First-principles data

abstraction reaction Nb(CH3)3Cl2 + NH2 → Nb(CH2)(CH3)2Cl2 + NH3 in the gas phase / transition-state theory with Eckart tunneling on PBE0-D3(BJ)//ωB97X-D3(BJ) (remark: not checked against measurements) / log10 k at 100 °C (high-pressure limit, k in cm³ molecule⁻¹ s⁻¹) -13.6 / log10 k at 200 °C (high-pressure limit, k in cm³ molecule⁻¹ s⁻¹) -13.4 / log10 k at 300 °C (high-pressure limit, k in cm³ molecule⁻¹ s⁻¹) -13.2 / log10 k at 400 °C (high-pressure limit, k in cm³ molecule⁻¹ s⁻¹) -13.1
reaction of TaHI4 with H2 to form TaH2I3 and HI in the gas phase / transition-state theory with Eckart tunneling on CCSD(T)//ωB97X-D3(BJ) (remark: the same calculation in ωB97M-V missed its lab check on rates; its basis overbinds saddles with such heavy atoms, so the barrier is probably too low) / log10 k at 100 °C (high-pressure limit, k in cm³ molecule⁻¹ s⁻¹) -29.0 / log10 k at 200 °C (high-pressure limit, k in cm³ molecule⁻¹ s⁻¹) -25.2 / log10 k at 300 °C (high-pressure limit, k in cm³ molecule⁻¹ s⁻¹) -22.8 / log10 k at 400 °C (high-pressure limit, k in cm³ molecule⁻¹ s⁻¹) -21.1
vapor-phase ligand metathesis of MoF5 with SiH2Cl2 giving MoHF4 and SiHCl2F / transition-state theory with Eckart tunneling on ωB97M-V//ωB97X-D3(BJ) (ωB97X-V for some structures) (remark: not checked against measurements) / log10 k at 100 °C (high-pressure limit, k in cm³ molecule⁻¹ s⁻¹) -20.8 / log10 k at 200 °C (high-pressure limit, k in cm³ molecule⁻¹ s⁻¹) -19.7 / log10 k at 300 °C (high-pressure limit, k in cm³ molecule⁻¹ s⁻¹) -18.9 / log10 k at 400 °C (high-pressure limit, k in cm³ molecule⁻¹ s⁻¹) -18.3
vapor-phase ligand metathesis of SiH2I2 with BBr3 giving SiHBrI2 and BHBr2 / transition-state theory with Eckart tunneling on PW6B95-D3(BJ)//ωB97X-D3(BJ) (remark: not checked against measurements) / log10 k at 100 °C (high-pressure limit, k in cm³ molecule⁻¹ s⁻¹) -25.1 / log10 k at 200 °C (high-pressure limit, k in cm³ molecule⁻¹ s⁻¹) -23.1 / log10 k at 300 °C (high-pressure limit, k in cm³ molecule⁻¹ s⁻¹) -21.8 / log10 k at 400 °C (high-pressure limit, k in cm³ molecule⁻¹ s⁻¹) -20.9
gas-phase reaction Mo(N(CH3)2)4 + C6H5OH → Mo(OC6H5)(N(CH3)2)3 + HN(CH3)2, second reactant: a molecular model of a phenolic hydroxyl; surface modeled: an oxidised carbon mask, or a resist / transition-state theory with Eckart tunneling on PBE0-D3(BJ)//ωB97X-D3(BJ) (remark: not checked against measurements; overstated, as the saddle lies below the reactants) / log10 k at 100 °C (high-pressure limit, k in cm³ molecule⁻¹ s⁻¹) -14.0 / log10 k at 200 °C (high-pressure limit, k in cm³ molecule⁻¹ s⁻¹) -14.4 / log10 k at 300 °C (high-pressure limit, k in cm³ molecule⁻¹ s⁻¹) -14.6 / log10 k at 400 °C (high-pressure limit, k in cm³ molecule⁻¹ s⁻¹) -14.7
the gas-phase oxidative addition IrCl(CO)3 + CH4 → IrH(CH3)Cl(CO)3 / transition-state theory with Eckart tunneling on PW6B95-D3(BJ)//ωB97X-D3(BJ) (remark: the same calculation in ωB97M-V missed its lab check on rates; may be far slower at low pressure) / log10 k at 100 °C (high-pressure limit, k in cm³ molecule⁻¹ s⁻¹) -34.7 / log10 k at 200 °C (high-pressure limit, k in cm³ molecule⁻¹ s⁻¹) -30.1 / log10 k at 300 °C (high-pressure limit, k in cm³ molecule⁻¹ s⁻¹) -27.0 / log10 k at 400 °C (high-pressure limit, k in cm³ molecule⁻¹ s⁻¹) -24.8
reaction of BCl(OCH3)2 with CH3OH to form B(OCH3)3 and HCl in the gas phase / transition-state theory with Eckart tunneling on r2SCAN-D4//ωB97X-D3(BJ) (remark: the same calculation in ωB97M-V missed its lab check on rates) / log10 k at 100 °C (high-pressure limit, k in cm³ molecule⁻¹ s⁻¹) -17.5 / log10 k at 200 °C (high-pressure limit, k in cm³ molecule⁻¹ s⁻¹) -17.0 / log10 k at 300 °C (high-pressure limit, k in cm³ molecule⁻¹ s⁻¹) -16.6 / log10 k at 400 °C (high-pressure limit, k in cm³ molecule⁻¹ s⁻¹) -16.3
gas-phase reaction MoO2F2 + HN(CH3)2 → MoO2(N(CH3)2)F + HF / transition-state theory with Eckart tunneling on CCSD(T)//ωB97X-D3(BJ) (remark: the same calculation in ωB97M-V missed its lab check on rates; its basis overbinds saddles with such heavy atoms, so the barrier is probably too low) / log10 k at 100 °C (high-pressure limit, k in cm³ molecule⁻¹ s⁻¹) -16.9 / log10 k at 200 °C (high-pressure limit, k in cm³ molecule⁻¹ s⁻¹) -16.4 / log10 k at 300 °C (high-pressure limit, k in cm³ molecule⁻¹ s⁻¹) -16.0 / log10 k at 400 °C (high-pressure limit, k in cm³ molecule⁻¹ s⁻¹) -15.8
gas-phase protolysis NbH3Cp2 + HI → NbH3CpI + CpH / transition-state theory with Eckart tunneling on PW6B95-D3(BJ)//ωB97X-D3(BJ) (remark: the same calculation in ωB97M-V missed its lab check on rates; one step's saddle wasn't found in DFT) / log10 k at 100 °C (high-pressure limit, k in cm³ molecule⁻¹ s⁻¹) -31.7 / log10 k at 200 °C (high-pressure limit, k in cm³ molecule⁻¹ s⁻¹) -27.7 / log10 k at 300 °C (high-pressure limit, k in cm³ molecule⁻¹ s⁻¹) -25.1 / log10 k at 400 °C (high-pressure limit, k in cm³ molecule⁻¹ s⁻¹) -23.3
the gas-phase protolysis Rh(EtCp)(CO)2 + PH3 → Rh(PH2)(CO)2 + EtCpH, EtCpH: 1-ethylcyclopentadiene / transition-state theory with Eckart tunneling on ωB97M-V//ωB97X-D3(BJ) (remark: this method missed its lab check on rates) / log10 k at 100 °C (high-pressure limit, k in cm³ molecule⁻¹ s⁻¹) -28.6 / log10 k at 200 °C (high-pressure limit, k in cm³ molecule⁻¹ s⁻¹) -25.5 / log10 k at 300 °C (high-pressure limit, k in cm³ molecule⁻¹ s⁻¹) -23.4 / log10 k at 400 °C (high-pressure limit, k in cm³ molecule⁻¹ s⁻¹) -22.0
reaction of Hf(OH)2I2 with H2O to form Hf(OH)3I and HI in the gas phase / transition-state theory with Eckart tunneling on PBE0-D3(BJ)//ωB97X-D3(BJ) (remark: the same calculation in ωB97M-V missed its lab check on rates) / log10 k at 100 °C (high-pressure limit, k in cm³ molecule⁻¹ s⁻¹) -16.7 / log10 k at 200 °C (high-pressure limit, k in cm³ molecule⁻¹ s⁻¹) -15.9 / log10 k at 300 °C (high-pressure limit, k in cm³ molecule⁻¹ s⁻¹) -15.4 / log10 k at 400 °C (high-pressure limit, k in cm³ molecule⁻¹ s⁻¹) -15.0
the gas-phase ligand exchange Cu(dmap)2 + BCl3 → Cu(dmap)Cl + BCl2OCH(CH2N(CH3)2)(CH3), dmap: 1-dimethylamino-2-propoxide / transition-state theory with Eckart tunneling on ωB97M-V//ωB97X-D3(BJ) (remark: not checked against measurements; in ωB97M-V at 300 °C it's limited by collisions, so only an upper bound; overstated, as the saddle lies below the reactants) / log10 k at 100 °C (high-pressure limit, k in cm³ molecule⁻¹ s⁻¹) -9.6 / log10 k at 200 °C (high-pressure limit, k in cm³ molecule⁻¹ s⁻¹) -9.6 / log10 k at 300 °C (high-pressure limit, k in cm³ molecule⁻¹ s⁻¹) -9.5 / log10 k at 400 °C (high-pressure limit, k in cm³ molecule⁻¹ s⁻¹) -9.5
protolytic ligand substitution of NbI5(g) with CH3CH(CH3)OH(g) that produces Nb(CH3CH(CH3)O)I4(g) and releases HI(g) / transition-state theory with Eckart tunneling on PBE0-D3(BJ)//ωB97X-D3(BJ) (remark: the same calculation in ωB97M-V missed its lab check on rates) / log10 k at 100 °C (high-pressure limit, k in cm³ molecule⁻¹ s⁻¹) -15.5 / log10 k at 200 °C (high-pressure limit, k in cm³ molecule⁻¹ s⁻¹) -15.6 / log10 k at 300 °C (high-pressure limit, k in cm³ molecule⁻¹ s⁻¹) -15.6 / log10 k at 400 °C (high-pressure limit, k in cm³ molecule⁻¹ s⁻¹) -15.6
vapor-phase ligand metathesis of In(C2H5)2F with Zn(C2H5)2 giving In(C2H5)3 and Zn(C2H5)F / transition-state theory with Eckart tunneling on ωB97M-V//ωB97X-D3(BJ) (remark: not checked against measurements; part of the path wasn't followed, so the barrier may be higher; overstated, as the saddle lies below the reactants) / log10 k at 100 °C (high-pressure limit, k in cm³ molecule⁻¹ s⁻¹) -11.2 / log10 k at 200 °C (high-pressure limit, k in cm³ molecule⁻¹ s⁻¹) -11.0 / log10 k at 300 °C (high-pressure limit, k in cm³ molecule⁻¹ s⁻¹) -11.4 / log10 k at 400 °C (high-pressure limit, k in cm³ molecule⁻¹ s⁻¹) -12.0
ligand exchange Ti(CH3CH(CH3)O)4 + Si2H6 → TiH(CH3CH(CH3)O)3 + CH3CH(CH3)OSiH2SiH3 in the gas phase / transition-state theory with Eckart tunneling on r2SCAN-D4//ωB97X-D3(BJ) (remark: not checked against measurements) / log10 k at 100 °C (high-pressure limit, k in cm³ molecule⁻¹ s⁻¹) -23.0 / log10 k at 200 °C (high-pressure limit, k in cm³ molecule⁻¹ s⁻¹) -21.5 / log10 k at 300 °C (high-pressure limit, k in cm³ molecule⁻¹ s⁻¹) -20.5 / log10 k at 400 °C (high-pressure limit, k in cm³ molecule⁻¹ s⁻¹) -19.8
reaction of Mo(OH)2Cl2 with H2O to form Mo(OH)3Cl and HCl in the gas phase / transition-state theory with Eckart tunneling on CCSD(T)//ωB97X-D3(BJ) (remark: the same calculation in ωB97M-V missed its lab check on rates; overstated, as the saddle lies below the reactants; its basis overbinds saddles with such heavy atoms, so the barrier is probably too low) / log10 k at 100 °C (high-pressure limit, k in cm³ molecule⁻¹ s⁻¹) -14.2 / log10 k at 200 °C (high-pressure limit, k in cm³ molecule⁻¹ s⁻¹) -13.6 / log10 k at 300 °C (high-pressure limit, k in cm³ molecule⁻¹ s⁻¹) -13.4 / log10 k at 400 °C (high-pressure limit, k in cm³ molecule⁻¹ s⁻¹) -13.4
insertion SiH(CH3)3(g) + SiF2(g) → CH3Si(CH3)2SiHF2(g) / transition-state theory with Eckart tunneling on PW6B95-D3(BJ)//ωB97X-D3(BJ) (remark: the same calculation in ωB97M-V missed its lab check on rates; may be far slower at low pressure) / log10 k at 100 °C (high-pressure limit, k in cm³ molecule⁻¹ s⁻¹) -26.2 / log10 k at 200 °C (high-pressure limit, k in cm³ molecule⁻¹ s⁻¹) -23.6 / log10 k at 300 °C (high-pressure limit, k in cm³ molecule⁻¹ s⁻¹) -21.9 / log10 k at 400 °C (high-pressure limit, k in cm³ molecule⁻¹ s⁻¹) -20.7
vapor-phase ligand metathesis of SiHCl3 with Ga(CH3)3 giving SiCl3CH3 and GaH(CH3)2 / transition-state theory with Eckart tunneling on PW6B95-D3(BJ)//ωB97X-D3(BJ) (remark: not checked against measurements) / log10 k at 100 °C (high-pressure limit, k in cm³ molecule⁻¹ s⁻¹) -28.1 / log10 k at 200 °C (high-pressure limit, k in cm³ molecule⁻¹ s⁻¹) -25.4 / log10 k at 300 °C (high-pressure limit, k in cm³ molecule⁻¹ s⁻¹) -23.6 / log10 k at 400 °C (high-pressure limit, k in cm³ molecule⁻¹ s⁻¹) -22.3
gas-phase addition of CH3OH to Mo((CH3)3CN)2(N(CH3)2)2 giving Mo((CH3)3CNH)((CH3)3CN)(N(CH3)2)2(CH3O) / transition-state theory with Eckart tunneling on r2SCAN-D4//ωB97X-D3(BJ) (remark: not checked against measurements; may be far slower at low pressure) / log10 k at 100 °C (high-pressure limit, k in cm³ molecule⁻¹ s⁻¹) -20.4 / log10 k at 200 °C (high-pressure limit, k in cm³ molecule⁻¹ s⁻¹) -19.5 / log10 k at 300 °C (high-pressure limit, k in cm³ molecule⁻¹ s⁻¹) -18.8 / log10 k at 400 °C (high-pressure limit, k in cm³ molecule⁻¹ s⁻¹) -18.3
gas-phase oxidative addition CuCp + CH3OH → CuH(CH3O)Cp / transition-state theory with Eckart tunneling on ωB97M-V//ωB97X-D3(BJ) (remark: this method missed its lab check on rates; may be far slower at low pressure) / log10 k at 100 °C (high-pressure limit, k in cm³ molecule⁻¹ s⁻¹) -27.0 / log10 k at 200 °C (high-pressure limit, k in cm³ molecule⁻¹ s⁻¹) -24.2 / log10 k at 300 °C (high-pressure limit, k in cm³ molecule⁻¹ s⁻¹) -22.3 / log10 k at 400 °C (high-pressure limit, k in cm³ molecule⁻¹ s⁻¹) -20.9
the gas-phase reaction Mo(cyclo[CH2CHCHCHCHCHCH])(CO)2 + Si(OH)(OSiH3)3 → MoH(OSi(OSiH3)3)(cyclo[CH2CHCHCHCHCHCH])(CO)2, second reactant: a molecular model of a lone silanol; surface modeled: silica / transition-state theory with Eckart tunneling on PW6B95-D3(BJ)//ωB97X-D3(BJ) (remark: not checked against measurements; overstated, as the saddle lies below the reactants) / log10 k at 100 °C (high-pressure limit, k in cm³ molecule⁻¹ s⁻¹) -16.4 / log10 k at 200 °C (high-pressure limit, k in cm³ molecule⁻¹ s⁻¹) -16.5 / log10 k at 300 °C (high-pressure limit, k in cm³ molecule⁻¹ s⁻¹) -16.6 / log10 k at 400 °C (high-pressure limit, k in cm³ molecule⁻¹ s⁻¹) -16.6
the gas-phase ligand exchange GeH4 + Al(N(CH3)2)3 → GeH3N(CH3)2 + AlH(N(CH3)2)2 / transition-state theory with Eckart tunneling on ωB97M-V//ωB97X-D3(BJ) (remark: not checked against measurements) / log10 k at 100 °C (high-pressure limit, k in cm³ molecule⁻¹ s⁻¹) -21.7 / log10 k at 200 °C (high-pressure limit, k in cm³ molecule⁻¹ s⁻¹) -20.0 / log10 k at 300 °C (high-pressure limit, k in cm³ molecule⁻¹ s⁻¹) -18.9 / log10 k at 400 °C (high-pressure limit, k in cm³ molecule⁻¹ s⁻¹) -18.0
reaction of Sn(CH3)4 with PH3 to form Sn(CH3)3(PH2) and CH4 in the gas phase / transition-state theory with Eckart tunneling on PBE0-D3(BJ)//ωB97X-D3(BJ) (remark: the same calculation in ωB97M-V missed its lab check on rates) / log10 k at 100 °C (high-pressure limit, k in cm³ molecule⁻¹ s⁻¹) -41.7 / log10 k at 200 °C (high-pressure limit, k in cm³ molecule⁻¹ s⁻¹) -35.7 / log10 k at 300 °C (high-pressure limit, k in cm³ molecule⁻¹ s⁻¹) -31.7 / log10 k at 400 °C (high-pressure limit, k in cm³ molecule⁻¹ s⁻¹) -28.8
reaction of ReF6 with HCOOH to form Re(HCOO)F5 and HF in the gas phase / transition-state theory with Eckart tunneling on PW6B95-D3(BJ)//ωB97X-D3(BJ) (remark: the same calculation in ωB97M-V missed its lab check on rates; strong spin-orbit coupling is left out) / log10 k at 100 °C (high-pressure limit, k in cm³ molecule⁻¹ s⁻¹) -21.3 / log10 k at 200 °C (high-pressure limit, k in cm³ molecule⁻¹ s⁻¹) -19.9 / log10 k at 300 °C (high-pressure limit, k in cm³ molecule⁻¹ s⁻¹) -19.0 / log10 k at 400 °C (high-pressure limit, k in cm³ molecule⁻¹ s⁻¹) -18.4